First-principles data

compound	space group	case	theory	result
wurtzite zinc(II) selenide	-	-1% isotropic strain within the (0001) plane	DFT (PBE)	energy relative to the unstrained structure 1.991 meV per atom; average in-plane normal stress (+ tensile, − compressive) -1.244 GPa
molybdenum diselenide	-	two-dimensional structure, in-plane strain: -1.5%, biaxial	DFT (PBE)	lowest zone-center optical phonon frequency (negative if imaginary) 164.0 cm-1
In2Ga3P4As	Imm2	+1.6% biaxial strain in the (010) plane	DFT (PBE)	unit-cell edge length a 4.114 Å; lattice parameter b 4.016 Å; unit-cell edge length c 29.23 Å; density 4.386 g/cm3; mean nearest-neighbor separation 2.478 Å; shortest In nearest-neighbour distance 2.561 Å
Cd1 Hg2 S2 Te2 Zn1	P3m1	+1% isotropic strain within the (0001) plane	Stillinger-Weber (force field)	energy relative to the unstrained structure 1.560 meV per atom; average in-plane normal stress (+ tensile, − compressive) 0.895 GPa